Computed values

compound, symmetry, functional, magnetic moment per atom [μB per atom]
CsRbF2, Pmmn, r2SCAN meta-GGA, 0.00